| Formula | Symmetry | Case | Method | Remark | Result |
|---|---|---|---|---|---|
| Si(100)-(2×1) with Cl-Si-Si-Cl surface dimers (one Cl per dimer atom) | - | reaction Cl* + PH3 → PH2* + HCl, 1.18 nm² cell | optB88-vdW//r2SCAN+rVV10 | not checked against measurements; the gaseous product is hardly bound there | reaction energy from the separated reactants to the adsorbed products 0.71 eV |
| Cd1 Te1 | F-43m, No. 216 | oxygen replacing tellurium at the intrinsic stacking fault on the (111) plane, charge 0 | HSE06 on r2SCAN geometries | not checked against measurements | E_seg at the site nearest the fault plane, negative for binding -0.008 eV; E_seg at the most stable site near the fault, negative for binding -0.013 eV |
| CO2(a) → CO(a) + O(a) on the Ru(0001) surface with a preadsorbed oxygen density of 11.8 atoms/nm² | - | 1.02 nm² cell | harmonic transition-state theory on rev-vdW-DF2 | this method missed its lab check on clean surfaces' barriers | log₁₀ of the forward rate constant kf (s⁻¹) at 200 °C -3.1; log₁₀ of the forward rate constant kf (s⁻¹) at 300 °C -0.6; log₁₀ of the forward rate constant kf (s⁻¹) at 400 °C 1.1; log10 kb (s⁻¹ per site, unit coverages) at 300 °C -0.1; log10(reaction probability per collision from the gas) at 300 °C, site blocking by the layer ignored -13.0 |
| the gas-phase dissociative ionization e⁻ + Ti(OMe) → Ti + OCH3⁺ (rearranged) + 2 e⁻ | - | - | CCSD(T)//ωB97X-D3(BJ) | not checked against measurements; a ground state's spin is unsure | thermodynamic threshold energy at 0 K 11.03 eV |
| hydroxylated m-ZrO2(-111) with 4.5 bridging OH/nm² | - | reaction HfI4 → HfI3* + I*, 1.33 nm² cell | ωB97M-V//r2SCAN+rVV10 | r2SCAN+rVV10 missed its lab check on barriers | ΔETS (vs. separated reactants) -3.15 eV |
| amorphous WO3 with 4.1 OH/nm² (model of the native oxide on W) | - | reaction O-H* + Si(nPr)(OMe)3 → O-Si(nPr)(OMe)2* + MeOH (Si(nPr)(OMe)3 = trimethoxy(propyl)silane), 1.46 nm² cell, gas at 10 Pa | transition-state theory on r2SCAN+rVV10 | this method missed its lab check on sticking probabilities; a higher saddle may lie on the way; an upper limit; no saddle was found; one patch of a glass that a learned potential made | log10 of the net rate per site in s⁻¹ at 150 °C, ignoring competing reactions 4.3; log10 of the net rate per site in s⁻¹ at 250 °C, ignoring competing reactions 4.3; log10 of the net rate per site in s⁻¹ at 350 °C, ignoring competing reactions 4.2; log10 of the net rate per site in s⁻¹ at 450 °C, ignoring competing reactions 4.2 |
| gas-phase dissociative electron attachment e⁻ + Ta(NEtMe)3 → Ta(NEtMe)2 + NEtMe⁻ | - | - | B2GP-PLYP-D3(BJ)//ωB97X-D3(BJ) | not checked against measurements | thermodynamic threshold energy at 0 K 3.21 eV |
| α-quartz SiO2(0001) with 9.7 F per nm² | - | etch step (*O)SiF3 + HF(g) + HF(g) → *OH + HF(g) + SiF4(g) (HF breaking the last Si-O back bond, with a second HF as the proton's relay; once the site has reacted with 1 HF), 1.44 nm² cell | HSE06-D3(BJ)//r2SCAN+rVV10 with a CCSD(T) cluster correction | r2SCAN+rVV10 missed its lab check on barriers; a higher saddle may lie on the way; a lower adsorbed state, with the proton already passed, may exist; the saddle covers only a later part of the step | activation barrier relative to the adsorbed reactants 1.58 eV |
| vacancy-compensated Lu-doped ZrO2 in the antipolar Pbca structure, 6.25% Lu on cation sites, 1.56% V_O on O sites | - | stress-free, one quasi-random Zr30Lu2O63 cell | DFT (r2SCAN) | not checked against measurements | shortest edge length of the pseudo-cubic unit cell 5.057 Å; intermediate edge length of the pseudocubic cell 5.121 Å; length of the longest pseudocubic cell edge 5.275 Å |
| decomposition of surface-bound MoH2 to surface-bound MoH and hydrogen adatom on Mo(321) | - | - | harmonic transition-state theory on optB88-vdW//rev-vdW-DF2 | the same calculation in rev-vdW-DF2 missed its lab check on barriers | log₁₀ of the forward rate constant kf (s⁻¹) at 200 °C 11.5; log₁₀ of the forward rate constant kf (s⁻¹) at 300 °C 11.8; log₁₀ of the forward rate constant kf (s⁻¹) at 400 °C 12.0; log10 kb (s⁻¹ per site, unit coverages) at 300 °C 10.3 |
| Ge1 Ni1 Ta1 | Pnma, No. 62 | r2SCAN structure, axes b < a < c | DFT-PBEsol | - | areal ballistic conductance for transport normal to the (111) plane 0.376 ×10¹⁵ S/m² |
| amorphous InGaZnO4 | - | In atom (bonded to 6 O; 2.42 Å from the defect) at interstitial H (charge +1; as a hydroxyl; nearest metals Zn at 2.2 Å, Ga at 2.3 Å, In at 2.4 Å, In at 2.6 Å and Zn at 2.7 Å) | DFT (r2SCAN) | such values missed their lab check, which had only other elements; a learned potential made the glass | indium-115 quadrupolar coupling C_Q 154 MHz; quadrupolar asymmetry 0.76 |
| pair of neutral Br and Re atoms in vacuum | - | lowest electronic state found, relative to the separate atoms | scalar-relativistic ωB97M-V | not checked against measurements | energy relative to the separated atoms at R = 0.35 Å 8954.9 eV; energy relative to the separated atoms at R = 0.4 Å 6128.4 eV; energy relative to the separated atoms at R = 0.45 Å 4324.9 eV; energy relative to the separated atoms at R = 0.5 Å 3096.0 eV; energy relative to the separated atoms at R = 0.6 Å 1618.7 eV; energy relative to the separated atoms at R = 0.7 Å 907.1 eV |
| wurtzite AlN with Ga replacing Al at the 180° domain wall on (21-30) | - | an IDB* with a kink every 2½ cells, whose step moves those kinks, charge 0, one defect per 82 Å² of wall | PBEsol on r2SCAN+rVV10 geometries | not checked against measurements | E_bind (defect–wall, positive when attractive) 0.001 eV; absolute domain-to-domain energy difference of the defect 0.000 eV |
| amorphous Si3N4 film surface with NH2 and NH site densities of 4.3 and 4.3 nm⁻², respectively | - | dimethylbis(methylcyclopentadienyl)hafnium adsorbed, 2.33 nm² cell | transition-state theory on rev-vdW-DF2//r2SCAN+rVV10 | not checked against measurements; one patch of a glass that a learned potential made; the slab has a lower form | kB T² d ln k_des/dT for molecular desorption at 250 °C 0.64 eV; log10 k_des (k_des in s⁻¹) for desorption of the intact molecule at 150 °C 10.2; log10 k_des (k_des in s⁻¹) for desorption of the intact molecule at 250 °C 11.7; log10 k_des (k_des in s⁻¹) for desorption of the intact molecule at 350 °C 12.7 |
| adatom of silicon on the Si–Zr-terminated (001) facet of ZrSi in the CrB structure | - | ideal cut | RPBE | not checked against measurements; this ideal face wouldn't be stable in equilibrium | effective formation energy with chemical potentials set by the stoichiometric bulk crystal at 300 °C -0.60 eV |
| hydroxylated wurtzite ZnO(0001), with 5.6 bridging OH per nm² | - | Cl atom (in AlCl2; bonded to Al) of the adsorbed product of the step O-H* + AlCl3 → O-AlCl2* + HCl, coverage 0.92 per nm² | PBEsol ΔSCF on r2SCAN+rVV10 geometries | its lab check passed, but had no case like this; the slab has an unscreened polarization field; the slab's own field lowers the top's lines by roughly 0.2 eV against the substrate's; the product may have lower forms | chlorine 2p3/2 ionisation energy referred to the adsorbate-free surface's vacuum level after calibration against a single measured line 202.45 eV |
| In1 P1 | F-43m, No. 216 | antimony replacing indium at the intrinsic stacking fault on the (111) plane, charge 0 | PBEsol on rescaled r2SCAN geometries (VASP) | not checked against measurements | E_seg at the site nearest the fault plane, negative for binding -0.103 eV |
| AlMe3 adsorbed on bare NiSi(010), in the setting Pnma, whose b is the shortest axis | - | coverage 0.89 per nm², intact | vdW-DF2 | not checked against measurements; the slab relaxes otherwise than in r2SCAN+rVV10; the thin slab distorts; the surface is metastable, as it has a lower form; at best metastable, as a reacted form is lower in r2SCAN+rVV10 | adsorption energy relative to half a TMA dimer in the gas phase -0.11 eV |
| gas-phase reaction AlMe2(NH2) → AlMe2 + NH2 | - | - | CCSD(T)//PBE0-D3(BJ) | not checked against measurements | BDE_298 458.5 kJ/mol |
| oxidation of the Ge–Si bond in the SiGe cluster model GeH3-SiH3 by HO2⁻ in water | - | 3 further explicit waters, etchant at 1 mol/L, multistep oxidation | ωB97M-V/SMD//B3LYP-D4 | this method missed its lab check; ωB97M-V's barriers for Ge and SiGe are far above those from measured etch rates | Gibbs free energy of activation ΔG‡ at 25 °C for the greatest climb from the reactants or any previously reached minimum 47.2 kJ/mol; log₁₀(k_TST/s⁻¹) per bond (25 °C, [etchant] = 1 M) 4.5; log_10 of the per-bond second-order Eyring rate constant (M⁻¹ s⁻¹) at 25 °C in the dilute limit 4.5 |
| SiBr2I2 adsorbed on Si-terminated TiSi2(111) (Strukturbericht C54) | - | - | r2SCAN+rVV10//rev-vdW-DF2 | the same calculation in rev-vdW-DF2 missed its lab check | adsorption energy E_ads (negative = bound) -0.64 eV; energy of formation from HBr(g), SiH4(g), HI(g) and H2(g) -3.57 eV |
| clean W(110) | - | (cyclopentadienyl)tris(dimethylamido)hafnium adsorbed on a full inhibitor layer of butanethiol (bound by BuSH → C4H9* + S* + ½ H2; 2.7 per nm²), 1.48 nm² cell | transition-state theory on optB88-vdW//r2SCAN+rVV10 | not checked against measurements; with estimated vibrations | kB T² d ln k_des/dT for molecular desorption at 250 °C 1.02 eV; log10 k_des (k_des in s⁻¹) for desorption of the intact molecule at 150 °C 6.9; log10 k_des (k_des in s⁻¹) for desorption of the intact molecule at 250 °C 9.3; log10 k_des (k_des in s⁻¹) for desorption of the intact molecule at 350 °C 10.8 |
| 3C-SiC | - | Zn_{C} center, charge +4, Zn relaxed off the site, like an interstitial beside a vacancy, no free-carrier scattering, 1e20 defects/cm³ | HSE06 (partly with r2SCAN force constants) + T-matrix and Boltzmann transport | the same calculation in r2SCAN missed its lab check on dopants that give free carriers; the defect's scattering is probably a little low; may not be converged in the phonon mesh; from a small supercell, whose images affect the defect strongly | κ_lat(200 K) 225 W/(m K); κ_lat(400 K) 141 W/(m K); κ_lat(600 K) 107 W/(m K) |